First-principles data

Within HSE06@PBE, BaGeO$_3$ (barium germanate) (P6$_3$mc) is found to have a theoretical band-gap energy of 5.45 eV.
AgGaOS (P3m1) was studied in DFT-r2SCAN, where its theoretical band-gap energy equals 0.00 eV.